DFT results

- gas-phase ligand exchange via proton transfer TaCl5 + CH3CH(CH3)OH → Ta(CH3CH(CH3)O)Cl4 + HCl: r2SCAN-D4//ωB97X-D3(BJ) (remark: the same calculation in ωB97M-V missed its lab check on transition metals' reaction enthalpies) reaction enthalpy at 298 K -39.7 kJ/mol
- OH⁻ attack on SiH(SiH3)2-H (a cluster representing silicon) with Si–H cleavage in water, plus 2 explicit H2O, etchant conc. 1 M, proceeding associatively: PBE0-D3(BJ)/SMD//B3LYP-D4 (remark: this method missed its lab check; in ωB97M-V/SMD it lies below a neighboring minimum, so is no barrier from that side) Gibbs energy of the third transition state relative to the separated reactants (H transfer, 25 °C) 41.2 kJ/mol
- bulk ZnO (P63mc) in which molybdenum occupies 2.78% of the zinc positions (impurity density 1.2×10²¹ cm⁻³), non-SOC calculation, ordered array of charge-neutral dopants, undoped r2SCAN cell parameters, dopant point group 3m: TASK on r2SCAN geometries (remark: the same calculation in HSE06 missed its lab check; the mass is rough, as the band is strongly mixed; dopant states pin the Fermi level, so the carrier count is an estimate) optical effective mass of the electrons 0.602 m_e, unscreened plasma energy 2.15 eV
- amorphous SiO2 film surface with an areal OH density of 4.1/nm², HfCl4 adsorbed on a full inhibitor layer of butanoic acid (bound by nPrCOOH + OH* → C4H7O2* + H2O; 3.4 per nm²), supercell area of 1.45 nm²: HSE06-D3(BJ)//r2SCAN+rVV10 (remark: not checked against measurements; one patch of a glass that a learned potential made; the slab has a lower form) molecular adsorption energy (negative if bound) -1.65 eV
- pristine Ru(0001), O atom (bonded to C and Si, and to Ru of the surface; one of 3 alike) of intact adsorbed Si(OEt)4, coverage = 0.99/nm2: r2SCAN on r2SCAN+rVV10 geometries (remark: the hole is probably overscreened in this small cell) Bader charge of O (with the core hole, counting its charge) -0.83 e, adsorbate's gain of Bader electrons with the core hole (which overstates the charge transfer) 0.44
- amorphous InGaZnO4, O atom (bonded to 1 In and 3 Zn; 3.88 Å from the defect) at an O vacancy (charge +2; the missing O was bonded to 1 In, 1 Ga and 1 Zn; nearest metals In at 2.2 Å, Ga at 2.4 Å, Zn at 2.7 Å, Zn at 2.8 Å and In at 3.2 Å): HSE06 on r2SCAN geometries (remark: such values missed their lab check; a learned potential made the glass) quadrupole coupling C_Q of ¹⁷O -1.35 MHz
- aqueous [LaF4(OH)]²⁻ ion, trigonal-bipyramidal geometry, singlet state: ωB97M-V/SMD//B3LYP-D4 with no outer waters intrinsic atomic orbital charge on La 1.68 e, mean intrinsic atomic orbital charge per F ligand -0.74 e, intrinsic atomic orbital charge on the hydroxide ligand -0.71 e, intrinsic atomic orbital charge on the most positive H 0.355 e
- single Cu adatom at a close-packed step on vicinal Mo(110): RPBE energy at the step's foot relative to the terrace -0.452 eV
- single Pt_Al defect in the first atomic layer of RuAl(110) (Al/Ru termination): rev-vdW-DF2 (remark: this method missed its lab check on pure metals) substitution energy (Pt taken from solid Pt, Al returned to solid Al) 1.42 eV, segregation energy (from the like site 4.2 Å deep, negative if this site is favored) -0.29 eV
- H adsorbed on free-standing single-layer 2H-WTe2: r2SCAN+rVV10 most stable charge with Fermi level in mid gap 1 e
- antipolar orthorhombic (Pbca) Hf0.5Zr0.5O2 with La on 3.12% of the cation sites, Al on 3.12% of the cation sites and compensating vacancies on 1.56% of the O sites, stress-free, one quasi-random Hf15Zr15LaAlO63 cell: r2SCAN+rVV10 volume per cation site 33.27 Å³
- gas-phase dissociative ionization e⁻ + ZnMe(OCH2CF3) → Zn(OCH2CF3) + CH3⁺ + 2 e⁻: ωB97M-V//ωB97X-D3(BJ) (remark: not checked against measurements) thermochemical threshold energy at 0 K 13.01 eV
- gaseous Mo(CO)2⁻, doublet, anion of: dicarbonylmolybdenum: B2GP-PLYP-D3(BJ)//ωB97X-D3(BJ) electronic energy of the quartet relative to the doublet 0.33 eV
- gas-phase dissociative ionization e⁻ + AgCl(CNMe) → AgCl⁺ + CNMe + 2 e⁻, CNMe: methyl isocyanide: PBE0-D3(BJ)//ωB97X-D3(BJ) (remark: not checked against measurements) thermochemical threshold energy at 0 K 11.60 eV
- H2S on an initially clean (100) surface of MgO, molecular adsorption, coverage 0.71 nm⁻²: r2SCAN+rVV10 (remark: at best metastable, as a reacted form is lower in r2SCAN+rVV10) deformation energy of the surface 0.06 eV, deformation energy of the adsorbate 0.06 eV, interaction energy of the deformed adsorbate and surface -0.51 eV, nonlocal dispersion term of the adsorption energy -0.13 eV, zero-point energy change on adsorption 0.04 eV, highest harmonic wavenumber of the adsorbate 2687 cm-1
- gaseous GeMe3(iPr), name: isopropyltrimethylgermane: ωB97X-D3(BJ) zero-point energy 5.562 eV
- O vacancy near the amorphous HfO2/amorphous SiO2 interface, distance from interface 1 into the amorphous HfO2: 1.2 Å: HISS (remark: one site in one model; a nearby site is lower; a lower state of another sort isn't counted; a lower structure may be missing; the same calculation in HSE06 missed its lab check) transition level above valence band of amorphous HfO2 (+2/0) 4.39 eV
- V_Si near the fully strained Si0.75Ge0.25/Si(001) heterointerface, in the Si0.75Ge0.25, 0.7 Å away from interface 1, site bonded to 1 germanium and 3 silicon atoms: HSE06 hybrid DFT (remark: one site in one model; one charge is only metastable; this method missed its lab check) vertical level above valence band of Si0.75Ge0.25 (charge +1 to 0) 0.09 eV, relaxation energy after the vertical transition (charge +1 to 0) 0.23 eV, mass-weighted displacement ΔQ between the charge states (+1/0) 6.0 amu^½ Å
- NH2/NH-terminated amorphous Si3N4 (4.3 NH2/nm², 4.3 NH/nm²), reaction N-H* + MoCl5 → N-MoCl4* + HCl at a full inhibitor layer of acetylacetone (enol) (bound by Hacac + NH2* → C5H7O2* + NH3; 3.4 per nm²), cell footprint 1.16 nm², gas pressure set to 10 Pa: transition-state theory on rev-vdW-DF2//r2SCAN+rVV10 (remark: not checked against measurements; from a constrained structure, not a true saddle; its edge-sharing tetrahedra may be unusually reactive; one patch of a glass that a learned potential made; the final products' energy is unknown; the slab has a lower form; with estimated vibrations) log10 of the net rate per site in s⁻¹, ignoring competing reactions (250 °C) -49.8, log10 of the net rate per site in s⁻¹, ignoring competing reactions (400 °C) -39.2, log10 of the net rate per site in s⁻¹, ignoring competing reactions (550 °C) -32.4
- 2H-MoS2 (P63/mmc) with V on 2% of the Mo sites (3.7×10²⁰ cm⁻³), bulk layered crystal, periodic array of neutral dopants, at the undoped r2SCAN+rVV10 lattice, no spin-orbit coupling: TASK on r2SCAN+rVV10 geometries (remark: not checked against measurements) Fermi level below the valence band edge (undoped host with as many holes in rigid bands) 0.252 eV, density of states at the Fermi level (undoped host with as many holes in rigid bands) 2.2e+21 per eV per cm³
- water attack on cluster-modeled GaAs (Ga(OH)2(H2O)-AsH2) with Ga-As bond rupture in aqueous solution, hydrolysis in pure H₂O, 2 explicit waters in addition to the reactants: B3LYP-D4/C-PCM (remark: this method missed its lab check; the metal has fewer neighbors than in many solids, so may react far more easily than its film; the metal may hold too few waters; ωB97M-V's barriers on metals are below measured ones) Gibbs energy rise at 25 °C (between the two points that set ωB97M-V's barrier) 61.2 kJ/mol
- calcium-doped wurtzite ZnO (8.33% of cation sites), film orientation (0001), -3% biaxial strain, Zn44Ca4O48 simulation cell, one quasi-random structure: r2SCAN+rVV10 density 5.605 g/cm³, effective polar phonon frequency (perpendicular to c) 413 cm-1, effective polar phonon frequency (along c) 415 cm-1
- 4H-SiC(0001), with one H on each top Si atom, after adsorbing 2.0 O per nm², removal of one surface atom as Si(g), 0.98 nm² cell: HSE06//r2SCAN+rVV10 (remark: not checked against measurements; a rebuilt layer, which a real surface needn't reach; an upper bound; on the hexagonally stacked one of this polytype's two terraces) removal energy (at the easiest site found, with any ligands taken from the surface) 11.62 eV
- electron attachment to an isolated SeH(SiH3) molecule with dissociation into neutral SeH and the SiH3⁻ anion: PBE0-D3(BJ)//ωB97X-D3(BJ) (remark: not checked against measurements) thermochemical threshold energy at 0 K 1.86 eV
- A15 Mo3Si (space group Pm-3n): RPBE//rev-vdW-DF2 harmonic enthalpy of formation at 298 K -0.311 eV/atom
- Si dangling bond back-bonded to three C atoms near the interface of SiO2 on the polar faces of 4H-SiC (model 3), 0.6 Å into the 4H-SiC from interface 1, the Si face, (0001), of 4H-SiC against SiO2, total charge 0, reaction: Si• + H2 → Si-H + H: r2SCAN meta-GGA (remark: one path at one site in one model; the released atom ends up bonded, not free; the reactants have a lower arrangement; only H's modes are counted; the same calculation in HSE06 missed its lab check) zero-point correction to the forward barrier (with hydrogen) -0.085 eV, zero-point correction to the forward barrier (with deuterium) -0.060 eV, zero-point correction to the reverse barrier (with hydrogen) -0.168 eV, zero-point correction to the reverse barrier (with deuterium) -0.119 eV, zero-point correction to the reaction energy (with hydrogen) 0.083 eV, zero-point correction to the reaction energy (with deuterium) 0.058 eV
- wurtzite AlN with Ca on 12.5% of the cation sites and Zr on 12.5% of the cation sites, stress-free, one quasi-random Al36Ca6Zr6N48 cell: HSE06 hybrid DFT (remark: the same calculation in r2SCAN+rVV10 missed its lab check) electromechanical coupling kt² 13.4 %
- interstitial O in amorphous In-Ga-Zn oxide (In:Ga:Zn = 1:3:6), at a site where it rests at charge 0 as a peroxide ion, with O bonded to Ga at 2.25 Å, In at 2.27 Å, and O bonded to Ga at 1.92 Å, Zn at 2.03 Å, Zn at 2.27 Å, Fermi level at the conduction band minimum, against ½O2: DD-PBE0 (remark: a learned potential made the glass; not checked against measurements, and a related check on crystals missed; one site in one model) formation energy (charge 0) 0.84 eV, formation energy (charge -2) -1.97 eV
- the reaction SiHN(CH3)2* → N(CH3)2* + SiH* on Co/Si-terminated CoSi(100): optB88-vdW//rev-vdW-DF2 (remark: not checked against measurements) reaction energy (each species adsorbed separately) 0.21 eV
- H_i defect in amorphous In-Zn oxide, cation ratio In:Zn = 1:1: HISS (remark: a learned potential made the glass; not checked against measurements; leaves out levels buried in the valence band; some of its traps are shallow in r2SCAN, and may ionise in a larger cell) standard deviation over sites of the filled Kohn-Sham defect level (charge -1, as a hydroxyl beside two trapped electrons) 0.49 eV
- the reaction IrH(PF3)4* → IrH(PF3)3* + PF3* on Ir(111): harmonic transition-state theory on r2SCAN+rVV10//rev-vdW-DF2 (remark: the same calculation in rev-vdW-DF2 missed its lab check on barriers; no saddle, as the path falls straight to the products; further bonds break past the saddle) log10 of the forward rate constant in s⁻¹ (200 °C) 13.0, log10 of the forward rate constant in s⁻¹ (300 °C) 13.1, log10 of the forward rate constant in s⁻¹ (400 °C) 13.0, log10 of the backward rate constant in s⁻¹ (300 °C, per site at unit coverages) -20.3, log10 of the reaction probability per collision from the gas (300 °C) 0.0
- gas-phase reaction Y(hmds)3 → Y(hmds)2 + hmds, hmds: bis(trimethylsilyl)amido: ωB97M(2)//PBE0-D3(BJ) (remark: not checked against measurements; the functionals disagree widely) bond dissociation enthalpy at 298 K 502.8 kJ/mol